1. Bi12AlO20 in I23: r2SCAN, from the optical spectrum plasma energy of the free electrons 1.03 eV
2. trigonal Rh$_{5}$Cu in P$\bar{3}$m1, wavelength: 800, thickness: 10: r2SCAN, from the optical spectrum plasma energy of the free electrons 7.64 eV
3. tetragonal KIn$_{4}$ in I4/mmm, wavelength: 633, thickness: 10: r2SCAN+rVV10, from the optical spectrum plasma energy of the free electrons 4.72 eV